YCoC2 [Amm2, #38], (011) slab, terminated by half a layer of Y over C and, on the other side, terminated by half a layer of Y over Co; r2SCAN; average surface energy of the two slab faces 2.54 J m⁻²; tensile surface stress averaged over both faces and all in-plane directions -0.9 N/m
wurtzite AlN [P63mc, #186], Sc–Ga defect pair (Sc_Al–Ga_Al); HSE06 (remark: at or just beyond a band edge in HSE06); (1-/0) CTL above the VBM 5.73 eV; (1-/0) CTL below the CBM -0.13 eV
CaB2C2 [I4/mcm, #140], (103) slab, terminated by BC over Ca, from the bulk band edges; HSE06; E_vac − E_CBM 3.0 eV
Ca0.25Tm0.75Ni2Ge2 [I4/mmm, #139], chemically disordered alloy; r2SCAN; formation energy -0.7 eV per atom
Pb3GeO5 [P21, #4], Bi atom occupying a Pb lattice site (Bi_Pb), site at 0.48 0.25 0.05, multiplicity 2, Wyckoff letter a; r2SCAN with HSE06 band edges; (0/1+) CTL above the VBM 2.87 eV; (0/1+) CTL below the CBM 0.44 eV
Zn2V1.5P0.5O7 [C2/m, #12], chemically disordered alloy; HSE06; calculated band gap including spin-orbit coupling 3.82 eV
marcasite-type RuAs2 [Pnnm], (010) surface, ending in As over Ru, from the bulk band edges; HSE06; ionization energy 5.8 eV
V6O13 [C2/m, #12]; r2SCAN; formation energy -2.6 eV per atom; vs experiment: formation enthalpy -1062 kcal/mol (298 K)